First-principles data

- polar orthorhombic (Pca21) HfO₂ with Be on 3.12% of the cation sites and compensating vacancies on 1.56% of the O sites, relaxed lattice parameters and positions (zero stress), one Hf₃₁BeO₆₃ SQS, no configurational averaging: HSE06 on r2SCAN+rVV10 geometries (remark: not checked against measurements) calculated bandgap (counting any defect levels) 5.40 eV
- Sn-doped t-HfO₂ (P42/nmc, 3.12% Sn on cation sites), relaxed lattice parameters and positions (zero stress), one Hf₃₁SnO₆₄ SQS, no configurational averaging: HSE06 on r2SCAN+rVV10 geometries (remark: not checked against measurements) calculated bandgap (counting any defect levels) 5.97 eV